Simulation summary

Calculations on a single Bi adatom at a close-packed step of Mo(110) with RPBE yield a ΔE(terrace → step foot) of -0.346 eV.

With LDA, we obtain for tetragonal (P42/nmc) Hf0.5Zr0.5O2 with La on 12.5% of the cation sites and Mo on 6.25% of the cation sites (stress-free, one quasi-random Hf13Zr13La4Mo2O64 cell) (remark: the same calculation in r2SCAN+rVV10 missed its lab check; the tetragonal cell is distorted, and is tetragonal only on average) a ΔE relative to the polar Pca2_1 phase of -29.3 meV per formula unit.

With HSE06, we obtain for a Si vacancy with 3 N in place of 3 C beside it near the interface of nitrided SiO2 on the polar faces of 4H-SiC (Si-face 4H-SiC(0001)/nitrided SiO2 interface 1, 3.2 Å on the 4H-SiC side) (remark: one site in one model; this method missed its lab check) a C-13 Fermi-contact coupling constant of the atom with the highest spin density, charge state 0 of 62.7 MHz.

With RPBE on rescaled rev-vdW-DF2 geometries, we obtain for a layer of atomic H on the Si-terminated ZrSi2(021) surface (axes c < a < b, 9.8 H atoms/nm²) (remark: the same calculation in rev-vdW-DF2 missed its lab check on pure metals) an integral adsorption energy per H atom relative to ½ H2(g), negative if exothermic of -0.06 eV.

Calculations on the clean InP(110) surface after uptake of 8.2 I atoms/nm² (1.47 nm^2 surface supercell) with r²SCAN+rVV10 (remark: a rebuilt layer, which a real surface needn't reach; from a provisional projection) yield an initial-state average ICOHP of the back bonds to In left unbroken, for surface P that gains 1 added I neighbors of -4.80 eV and an average P-In back-bond ICOHP after surface modification (unbroken bonds, surface P with 1 added I) of -4.30 eV.

Calculations on a B atom (bonded to 3 C, and to N of the surface) of intact adsorbed BMe3 on clean (100)-oriented TiN surface (adsorption density 0.86 nm⁻²) with RPBE ΔSCF on r²SCAN+rVV10 geometries (remark: its lab check passed, but had no case like this; the hole is probably overscreened in this small cell) yield a BE(B 1s) relative to the Fermi edge with single-line experimental calibration of 190.35 eV.

With DLPNO-CCSD(T)/CBS//B3LYP-D4 plus ωB97M-V/SMD solvation, we obtain for the B-O hydrolysis step in the dissolution of borosilicate glass by liquid water (cluster model B(OH)2-OSi(OH)3) (2 additional explicit water molecules, pure water, associative mechanism) (remark: this method missed its lab check; the change with temperature is unreliable) a decadic logarithm of the Eyring–Polanyi rate per bond in s⁻¹ at 80 °C in neat water of -1.1 and a decadic logarithm of the Eyring–Polanyi rate per bond in s⁻¹ at 160 °C in neat water of -0.4.

Calculations on a Ga atom (bonded to 5 O; to 4 O without the defect; 2.91 Å from the defect) at interstitial H (charge +1; as a hydroxyl; nearest metals Ga at 2.3 Å, Ga at 2.8 Å, Ga at 2.9 Å, Zn at 2.9 Å and Ga at 3.1 Å) in amorphous Ga-Zn oxide (Ga:Zn = 5:1) with r2SCAN (remark: such values missed their lab check; a learned potential made the glass) yield a ⁷¹Ga quadrupole coupling C_Q (eQV_zz/h) of 20.8 MHz and an electric field gradient asymmetry parameter of 0.47.

Calculations on a gallium–arsenic defect pair (GaSi–AsSi) in 4H-SiC (ground-state configuration in each charge state) with DD-r²SCAN (remark: not checked against measurements) yield a relaxation volume in charge state 0 of 6.1 Å³, a formation energy sensitivity to equibiaxial tensile strain in the (001) plane for the defect with charge 0, ∂E_form/∂ε of -161 meV/%, a rate of change of the formation energy with uniaxial-stress tensile strain along [100], q = 0, lowest value over orientations of -66 meV/% and a strain derivative of the defect formation energy for uniaxial stress along [100] (tensile strain positive), charge state 0, maximum over defect orientations of -63 meV/%.

Calculations on Au on Ta's site in ferroelectric LiTaO3 in R3c with r2SCAN yield a minimum Au–O interatomic distance in charge state -4 of 2.01 Å and a magnitude of the Au displacement from its lattice site for defect charge -4 of 1.00 Å.

Calculations on an isolated Mn adatom at the A-type step (square microfacet) of Al(111) with transition-state theory on PBEsol with r²SCAN+rVV10's prefactor (remark: the same calculation in r2SCAN+rVV10 missed its lab check on barriers; the adatom is metastable, as it's lower once it enters or rearranges the surface) yield a downhill hop rate across the step edge, per path, 25 °C of 9700 s⁻¹, a downhill hop rate across the step edge, per path, 100 °C of 480000 s⁻¹, a downhill hop rate across the step edge, per path, 250 °C of 4.1e+07 s⁻¹ and a downhill hop rate across the step edge, per path, 400 °C of 4.8e+08 s⁻¹.

Calculations on Fe on Ga's site at the Sb core of the 30° Shockley partial in GaSb in No. 216 (Burgers vector 1/6⟨112⟩, line along ⟨110⟩, glide plane (111), core structure: glide set, with its core atoms paired along the line, one defect per 17.3 Å of line) with HSE06 on r²SCAN geometries (remark: the same calculation in r2SCAN missed its lab check in Si; includes the potential of a charged line, which depends on the cell; an electronic state is unsure) yield a dislocation binding energy of the defect with charge -1, positive if attractive of 0.45 eV.

With G0W0@ωB97X-D3(BJ)//ωB97X-D3(BJ), we obtain for gaseous AsCl2(OiPr) (name: dichloro(isopropoxy)arsine) a vertical ionization energy from occupied level 1 (counted from the HOMO, degenerate levels as one) of 10.7 eV, a vertical ionization energy from occupied level 2 (counted from the HOMO, degenerate levels as one) of 11.0 eV, a vertical ionization energy from occupied level 3 (counted from the HOMO, degenerate levels as one) of 11.4 eV, a vertical ionization energy from occupied level 4 (counted from the HOMO, degenerate levels as one) of 11.7 eV, a vertical ionization energy from occupied level 5 (counted from the HOMO, degenerate levels as one) of 11.9 eV and a vertical ionization energy from occupied level 6 (counted from the HOMO, degenerate levels as one) of 12.3 eV.

Calculations on the band of the antisymmetric Cu-O stretch of O bonded to three Cu (2 modes per cell) at the reacting site after the step RuO4 → RuO3* + O* on bare (111)-oriented Cu (supercell cross-section 0.9 nm²) with PBEsol (remark: such values missed their lab check in r2SCAN+rVV10; the product may have lower forms) yield a harmonic vibrational frequency (intensity-weighted average) of 425 1/cm.

With HSE06, we obtain for a substitutional platinum atom (PtGe) in Ge (ground-state configuration in each charge state) (remark: a charge isn't stable at this strain) an E_f(ε) − E_f(0) for charge state q = +1 with EF at the VBM, biaxial strain ε = -2% in the (001) plane, most favorable orientation of -87 meV, an E_f(ε) − E_f(0) for charge state q = +1 with EF at the VBM, biaxial strain ε = +2% in the (001) plane, most favorable orientation of 95 meV and a formation energy at -1% strain under [110] uniaxial stress relative to the unstrained crystal, charge state +1, energetically most favourable orientation, Fermi level at the valence band maximum of 27 meV.

With LAK on r²SCAN geometries, we obtain for an O atom (bonded to 4 In; 3.10 Å from the defect) at interstitial H (charge +1; as a hydroxyl; nearest metals In at 2.4 Å, In at 2.7 Å, In at 2.7 Å, In at 2.8 Å and In at 2.8 Å) in a-In2O3 (remark: such values missed their lab check; a learned potential made the glass) an electric quadrupole coupling constant C_Q of the O-17 nucleus of 2.02 MHz.